Calculated properties

monoclinic (P21/c) Hf0.5Zr0.5O2 with C on 1.56% of the anion sites and compensating vacancies on 1.56% of the O sites, stress-free, one quasi-random Hf16Zr16CO62 cell
functional: HSE06
remark: not checked against measurements
min(apc, bpc, cpc): 5.146 Å
middle pseudocubic lattice parameter: 5.189 Å
length of the longest pseudocubic cell edge: 5.321 Å

2H-MoSe₂ (P63/mmc) substitutionally doped with tungsten to 6.7×10²⁰ cm⁻³ (4.17% of the molybdenum sites), bulk layered crystal, periodic array of neutral dopants, at the undoped r2SCAN+rVV10 lattice, no spin-orbit coupling
functional: TASK on r²SCAN+rVV10 geometries
remark: not checked against measurements
impurity potential seen by electrons 0.01 eV from EC at a crystal momentum transfer of 0.63 Å⁻¹ (rms matrix element × V_cell): 5 eV Å³

protolytic elimination of HF from AlHF₂ + H₂ to form AlH₂F in the gas phase
functional: r²SCAN-D4//ωB97X-D3(BJ)
ΔHr(T = 298 K): 182.4 kJ mol⁻¹

vapor-phase conversion of RuCl₄ and Si₂H₆ into RuHCl₃ and SiH₃SiH₂Cl by exchange of ligands
functional: ωB97X-D3(BJ)
separation between the Si and H atoms of the second reactant's reacting bond: 1.49 Å
Mayer bond order of the reacting Si-H bond in the second reactant: 0.95
net atomic charge of the reacting Si in reactant 2 by Hirshfeld partitioning: 0.2 e

wurtzite AlN in P63mc, Ga on Al's site next to S on N's site, in its lowest form at each charge
functional: r2SCAN
remark: not checked against measurements
transition level ε(+/0) measured from the VBM: 4.50 eV
pressure coefficient of ε(+1/0) − EV: 16 meV/GPa
pressure derivative of the (+1/0) level depth below the conduction-band minimum: 26 meV/GPa

the reaction Ru(acac)2(CO)2* → Ru(acac)(CO)2* + acac* on Ru(0001) precovered with 3.8 NH per nm², 1.59 nm² cell, acac: acetylacetonate
functional: RPBE//rev-vdW-DF2
remark: any barrier to entering the layer is left out; DFT didn't follow the whole path
transition-state energy relative to the gas-phase reactant: 1.94 eV

amorphous indium zinc oxide with an atomic In:Zn ratio of 1:1, In atom (bonded to 4 O; 3.68 Å from the defect) at an O vacancy (charge +2; the missing O was bonded to 3 In and 1 Zn; nearest metals Zn at 1.8 Å, In at 2.5 Å, In at 2.7 Å, In at 2.7 Å and Zn at 3.0 Å)
functional: HSE06 on r²SCAN geometries
remark: such values missed their lab check, which had only other elements; a learned potential made the glass; includes a lasting rearrangement of the glass
¹¹⁵In NQCC (C_Q): 322 MHz

amorphous Si₃N₄ slab bearing 4.3 NH₂ and 4.3 NH per square nanometer of surface, band of the antisymmetric Si-C stretch of CH3 bonded to Si (mixed with the rock of CH3 bonded to Si; the lower in wavenumber of 2 such; 2 modes per cell) at the reacting site after the step N-H* + SiMe3(NMe2) → N-SiMe3* + HNMe2, 1.2 nm² cell
functional: rev-vdW-DF2
remark: not checked against measurements; one small patch, and a learned potential made the glass; the product may have lower forms
out-of-plane IR intensity per cell: 7.0 km/mol

F replacing one S atom in an isolated Janus MoSSe monolayer of 2H type
functional: dielectric-dependent range-separated hybrid r²SCAN
favoured charge state q for EF in the middle of the gap: 1 e
most positive stable charge state: 1 e
stable charge state, min.: -1 e

gaseous Ta(NH2)2, name: diamidotantalum
functional: binary-encounter-Bethe (BEB) theory on G0W0 levels//ωB97X-D3(BJ)
remark: not checked against measurements
total electron ionization cross section at 8 eV: 0.911 Å²
total electron ionization cross section at 10 eV: 2.11 Å²
total electron ionization cross section at 12 eV: 3.43 Å²
total electron ionization cross section at 15 eV: 5.25 Å²
total electron ionization cross section at 20 eV: 7.84 Å²
total electron ionization cross section at 30 eV: 10.8 Å²

Nb₂N in P3̄1m, bound Cl–vacancy pair, with the vacancy on the Nb site,
functional: r²SCAN+rVV10 on rescaled r²SCAN geometries
remark: not checked against measurements; the lowest interstitial has a host atom off its site, which may take a high barrier to reach; in the undisturbed crystal it would dissolve less, bind to vacancies more strongly and perhaps move faster
log10 of the vacancy concentration per host atom required to trap 50% of the Cl at 100 °C: -53.1
log10 of the vacancy concentration per host atom required to trap 50% of the Cl at 400 °C: -29.6
log10 of the vacancy concentration per host atom required to trap 50% of the Cl at 800 °C: -18.7

alpha-quartz SiO₂ in P3₂21, N incorporated on the O sublattice complexed with Zr incorporated on the Si sublattice, in its lowest form at each charge
functional: HSE06
remark: the supercell may bias an open shell's anisotropy; depends on the cell's size; not checked against measurements
lowest diagonal component of the elastic dipole tensor in its principal axes, for charge state +2 and a Fermi level at the valence band edge (positive if it swells the crystal): -21.8 eV
intermediate principal value of the elastic dipole tensor (positive = expansive) for charge state +2, Fermi level at the VBM: 3.1 eV
highest principal component of the elastic dipole tensor, P_max (charge state +2, Fermi level at the valence band maximum, positive for expansion of the host): 15.2 eV

C₂H₆(a) → 2 CH₃(a) over the Al/Ru-terminated RuAl(110) facet
functional: harmonic transition-state theory on rev-vdW-DF2
remark: this method missed its lab check on barriers; only an estimate, as no saddle converged
log₁₀ of the forward rate constant kf (s⁻¹) at 200 °C: -9.7
log₁₀ of the forward rate constant kf (s⁻¹) at 300 °C: -5.9
log₁₀ of the forward rate constant kf (s⁻¹) at 400 °C: -3.2
log10(k_rev/s⁻¹) at 300 °C, per site at unit coverages: -4.7
log10 of the reactive sticking probability at 300 °C: -17.5

NiSi₂ in Fm3̄m, Li incorporated on the Ni sublattice, rich limits set by the pure elements or spontaneous vacancies, ignoring other compounds
functional: optB86b-vdW on r²SCAN geometries
remark: not checked against measurements
heat of solution of bulk lithium at the Ni-rich limit: 2.35 eV
heat of solution of bulk lithium at the Si-rich limit: 1.37 eV

scission of the Si–P linkage in SiF₃–PH₂ (cluster representing Si:P) by the HF₂⁻ anion in water, 3 further explicit waters, etchant at 1 mol/L, associative path
functional: PBE0-D3(BJ)/SMD//B3LYP-D4
remark: this method missed its lab check; the change with temperature is unreliable; rough, as its top isn't a saddle
lg(k/s⁻¹) per bond from Eyring theory at 80 °C and c(etchant) = 1 mol/L: 6.5

amorphous gallium zinc oxide with an atomic Ga:Zn ratio of 2:1, O atom (neighbours Ga at 1.85 Å (which has 5 O), Ga at 1.86 Å (5 O), Zn at 1.87 Å (4 O)), defect-free, quenched sample 2, 1 eV broadening, energy scale calibrated to ZnO's measured peak
functional: r²SCAN with half a core hole
remark: not checked against measurements; a learned potential made the glass
absolute height of the 1st of 3 peaks in the oxygen K-edge absorption spectrum: 1.12 Mb
O K-edge absorption cross section at the 2nd of 3 peaks: 0.86 Mb
O K-edge XAS peak height (absolute cross section, 3rd of 3 peaks): 0.51 Mb